Calculated properties

r2SCAN predicts that TlPb2NpO8 (space group Cmmm) has a Tl 6s electron count per atom (filled states) of 0.8, a normalized first moment of the occupied Tl 6s projected density of states about E_F of -6.40 eV, a Tl 6p electron count per atom (filled states) of 0.7, a normalized first moment of the occupied Tl 6p projected density of states about E_F of -4.20 eV, a Pb 6s electron count per atom (filled states) of 1.1 and a normalized first moment of the occupied Pb 6s projected density of states about E_F of -7.75 eV.

r2SCAN+rVV10 predicts that RbCuTe (space group P-6m2) has an enthalpy of formation of -0.68 eV atom⁻¹.

HSE06 predicts that C26H38CuN4O8 (space group P1) has a computed smallest valence-to-conduction band separation at the same k-point of 4.62 eV.

r2SCAN gives LaYC4 (space group C2/m) an absorptive part of the interband relative permittivity at 0.5 eV of 21, an absorptive part of the interband relative permittivity at 0.75 eV of 5.6, an absorptive part of the interband relative permittivity at 1 eV of 2.5, an absorptive part of the interband relative permittivity at 1.25 eV of 1.5, an absorptive part of the interband relative permittivity at 1.5 eV of 1.0 and an absorptive part of the interband relative permittivity at 2 eV of 0.67.

r2SCAN predicts that AuSb2O6 (space group P42/mnm) has a 5d-projected local density of states at the Fermi level per eV per gold atom of 0.73, a 5s-projected local density of states at the Fermi level per eV per antimony atom of 0.012, a 5p-projected local density of states at the Fermi level per eV per antimony atom of 0.011 and a 2p-projected local density of states at the Fermi level per eV per oxygen atom of 0.10.

r2SCAN predicts that olivine-type LiScSiO4 has a computed logarithmic volume derivative of the minimum direct bandgap of -3.09 eV and a B of 113 GPa. As measured, LiScSiO4 (Pnma) has a bulk modulus of 118 GPa (olivine, single crystal, 300 K, isothermal, K' fixed at 4, high-pressure X-ray diffraction).

r2SCAN+rVV10 gives Ba2CdBi2 (space group Ibam) an electric field gradient V_zz at Bi of -36.7 ×10²¹ V/m², a quadrupole asymmetry parameter for bismuth of 0.46, a magnitude of the Bi quadrupole coupling constant of 374 MHz and a highest pure quadrupole resonance frequency of bismuth of 61.2 MHz.

r2SCAN predicts that V3Cr7 (space group C2/m) has a minimum V–Cr interatomic distance of 2.52 angstrom and a nearest-neighbour Cr–Cr distance of 2.54 angstrom.

r2SCAN predicts that Sc2Ir3Ga (space group P63/mmc) has an enthalpy of formation of -0.91 eV atom⁻¹.

r2SCAN predicts that In3Ga3Sn (space group R-3) has a N(E_F) including spin-orbit coupling of 0.37 per eV per atom.

r2SCAN+rVV10 gives LiGeCl3 (space group R3m) an n-type DOS effective mass of 2.6 m_e, a N_c at 300 K of 1.1e+20 per cm³, a gap to the next-higher conduction band of 0.55 eV, a hole mass of 4.4 m_e, a hole DOS mass m_dh of 12 m_e and a valence-band effective DOS at 300 K of 1e+21 per cm³.

r2SCAN predicts that CoNi2B (space group Cmcm) has a magnitude of the Ni quadrupole coupling constant of 8.24 MHz, a highest pure quadrupole resonance frequency of nickel of 4.54 MHz, an electric field gradient V_zz at B of -0.21 ×10²¹ V/m², a quadrupole asymmetry parameter for boron of 0.93, a magnitude of the B quadrupole coupling constant of 0.204 MHz and a highest pure quadrupole resonance frequency of boron of 0.116 MHz.